Simulation summary

At the DFT (LDA) level, substitutional Ru on the In site in AlIn2P3 (space group I-4m2) (1 out of 10) (remark: doubtful: the moment doesn't fit the electron count, so bands are partly filled on this k-mesh) shows a total spin moment per cell of 0.531 Bohr magnetons and a maximum spin magnetic moment on a single atom of 0.234 Bohr magnetons.

At the PBE+D3(BJ) level, a neutral Al antisite on the P site (next to 2 Al and 2 Ga) in Al5AsGaP5 (space group Pmm2) (periodic cell with 24 atoms) (remark: doubtful: the moment doesn't fit the electron count, so bands are partly filled on this k-mesh) shows a total spin moment per cell of 0.550 Bohr magnetons and a maximum spin magnetic moment on a single atom of 0.054 Bohr magnetons.

According to DFT (LDA), Mg substituting for Lu in LaY2LuO6 (space group P3m1) (1 in 4) has a total spin moment per cell of 0.972 Bohr magnetons and a maximum spin magnetic moment on a single atom of 0.129 Bohr magnetons.

According to PBEsol+D3(BJ), a neutral H interstitial in alpha-NaAlO2 (space group R-3m) (52-atom cell) has a total spin moment per cell of 0.998 Bohr magnetons and a maximum spin magnetic moment on a single atom of 0.309 Bohr magnetons.

At the DFT-r2SCAN level, the neutral Zn vacancy (site 1 of 3) in MgO4Zn3 (space group P3m1) (periodic cell with 32 atoms) shows a total spin moment per cell of 1.902 Bohr magnetons and a maximum spin magnetic moment on a single atom of 0.389 Bohr magnetons.

At the DFT-PBE level, the neutral Zn vacancy (site 1 of 4) in CdMgO6Zn4 (space group P3m1) (periodic cell with 36 atoms) (remark: doubtful: the moment doesn't fit the electron count, so bands are partly filled on this k-mesh) shows a total spin moment per cell of 1.718 Bohr magnetons and a maximum spin magnetic moment on a single atom of 0.280 Bohr magnetons.

At the DFT-r2SCAN level, substitutional vanadium on the S site in O3SSr (space group P21/m) (1 out of 6) shows a total spin moment per cell of 1 Bohr magnetons and a maximum spin magnetic moment on a single atom of 0.543 Bohr magnetons.

At the DFT-PBE level, substitutional P on the Se site (next to 3 Sb) in a sheet of InSbSe3 (doped with 4.76% phosphorus) (remark: doubtful) shows a total spin moment per cell of 0.081 Bohr magnetons and a maximum spin magnetic moment on a single atom of 0.007 Bohr magnetons.

According to DFT-PBEsol, the neutral Hf vacancy in HfO4Sn (space group Cmmm) (periodic cell with 24 atoms) has a total spin moment per cell of 3.937 Bohr magnetons and a maximum spin magnetic moment on a single atom of 0.595 Bohr magnetons.

According to DFT-r2SCAN, the neutral Ga vacancy (site 2 of 2) in defect chalcopyrite CdGa2Te4 (periodic cell with 35 atoms) has a total spin moment per cell of 1 Bohr magnetons and a maximum spin magnetic moment on a single atom of 0.129 Bohr magnetons.

According to DFT-r2SCAN, substitutional Ni on the Zn site (site 1 of 2) in MgO2Zn (space group R3m) (1 out of 8) has a total spin moment per cell of 2 Bohr magnetons and a maximum spin magnetic moment on a single atom of 1.604 Bohr magnetons.

At the r²SCAN+D3(BJ) level, ClHf4S5Se2 (space group P3m1) (dopants far apart) (remark: doubtful: the moment doesn't fit the electron count, so bands are partly filled on this k-mesh) shows a total spin moment per cell of 0.782 Bohr magnetons and a maximum spin magnetic moment on a single atom of 0.048 Bohr magnetons.

According to DFT-PBEsol, substitutional Bi on the Hf site (5-fold site) in CHf (space group P63mc) (1 out of 16) (remark: doubtful: the moment doesn't fit the electron count, so bands are partly filled on this k-mesh) has a total spin moment per cell of 0.552 Bohr magnetons and a maximum spin magnetic moment on a single atom of 0.060 Bohr magnetons.

At the vdW-DF-C09 level, substitutional B on the Si site in alpha-quartz O2Si (space group P3221) (1 out of 9) shows a total spin moment per cell of 1 Bohr magnetons and a maximum spin magnetic moment on a single atom of 0.213 Bohr magnetons.

According to DFT-PBE, the neutral Nb vacancy in Na2NbO6Ta (space group R-3) (periodic cell with 40 atoms) has a total spin moment per cell of 4.999 Bohr magnetons and a maximum spin magnetic moment on a single atom of 0.491 Bohr magnetons.

At the DFT-PBEsol level, a neutral O vacancy (next to 1 W) in WO3 (space group P4/nmm) (32-atom cell) (remark: doubtful) shows a total spin moment per cell of 0.440 Bohr magnetons and a maximum spin magnetic moment on a single atom of 0.123 Bohr magnetons.

At the DFT-PBEsol level, Ta substituting for Zr in ZrSe2 (space group P21/c) (12.5% Ta) (remark: doubtful: the moment doesn't fit the electron count, so bands are partly filled on this k-mesh) shows a total spin moment per cell of 0.538 Bohr magnetons and a maximum spin magnetic moment on a single atom of 0.222 Bohr magnetons.

At the DFT-PBEsol level, the neutral F interstitial in rutile (O2Ti) (periodic cell with 24 atoms) shows a total spin moment per cell of 1 Bohr magnetons and a maximum spin magnetic moment on a single atom of 0.393 Bohr magnetons.

At the DFT (LDA) level, the neutral N vacancy (next to 3 Al and 3 Ga) in Al2GaN3 (space group P-3m1) (periodic cell with 24 atoms) (remark: doubtful) shows a total spin moment per cell of 0.132 Bohr magnetons and a maximum spin magnetic moment on a single atom of 0.011 Bohr magnetons.

According to DFT-PBE, a neutral In antisite on the Se site in a sheet of In2SSe (periodic cell with 36 atoms) (remark: doubtful) has a total spin moment per cell of 0.499 Bohr magnetons and a maximum spin magnetic moment on a single atom of 0.034 Bohr magnetons.

At the mBJ level, Nb substituting for W in Sr2NiWO6 (space group I4/m) (1 in 4) shows a total spin moment per cell of 7 Bohr magnetons and a maximum spin magnetic moment on a single atom of 1.743 Bohr magnetons.

At the DFT-PBEsol level, a neutral Ga vacancy (3-fold site) in Ga3AsN2 (space group Cmc21) (36-atom cell) shows a total spin moment per cell of 1 Bohr magnetons and a maximum spin magnetic moment on a single atom of 0.256 Bohr magnetons.

According to DFT-PBEsol, a neutral B vacancy in calcite-type InBO3 (space group R-3c) (40-atom cell) has a total spin moment per cell of 3 Bohr magnetons and a maximum spin magnetic moment on a single atom of 0.740 Bohr magnetons.

According to DFT-PBEsol, Na substituting for Ca in CaMgF4 (space group P4/mmm) (1 in 4) (remark: doubtful: the moment doesn't fit the electron count, so bands are partly filled on this k-mesh) has a total spin moment per cell of 0.810 Bohr magnetons and a maximum spin magnetic moment on a single atom of 0.060 Bohr magnetons.

At the DFT-PBEsol level, a neutral N interstitial in Sc3InGaN5 (space group Cm) (30-atom cell) shows a total spin moment per cell of 1 Bohr magnetons and a maximum spin magnetic moment on a single atom of 0.258 Bohr magnetons.

According to DFT-PBEsol, Cu substituting for Co in B20 CoGe (space group P213) (12.5% Cu) has a total spin moment per cell of 0.000 Bohr magnetons and a maximum spin magnetic moment on a single atom of 0.000 Bohr magnetons.

At the DFT (LDA) level, substitutional Ti on the La site (site 2 of 2) in bixbyite La2O3 (1 out of 16) shows a total spin moment per cell of 0.933 Bohr magnetons and a maximum spin magnetic moment on a single atom of 0.877 Bohr magnetons.

According to DFT-PBE, substitutional Cr on the Ni site (site 2 of 2) in HfNi2O6Ti (space group R3) (1 out of 8) (remark: doubtful) has a total spin moment per cell of 16 Bohr magnetons and a maximum spin magnetic moment on a single atom of 2.365 Bohr magnetons.

According to BLYP, Se substituting for F in cubic SrF2 (space group Fm-3m) (1 in 16) has a total spin moment per cell of 1 Bohr magnetons and a maximum spin magnetic moment on a single atom of 0.560 Bohr magnetons.

At the PBEsol+D3 level, the neutral Al vacancy in AlInO3 (space group R32) (periodic cell with 40 atoms) shows a total spin moment per cell of 3 Bohr magnetons and a maximum spin magnetic moment on a single atom of 0.299 Bohr magnetons.

According to DFT-PBEsol, the neutral La vacancy in Al2LaO6Y (space group R32) (periodic cell with 40 atoms) has a total spin moment per cell of 2.979 Bohr magnetons and a maximum spin magnetic moment on a single atom of 0.321 Bohr magnetons.

At the vdW-DF-cx level, substitutional Cd on the In site in GaInS2 (space group P-6m2) (doped with 12.5% cadmium) (remark: doubtful) shows a total spin moment per cell of 0.197 Bohr magnetons and a maximum spin magnetic moment on a single atom of 0.040 Bohr magnetons.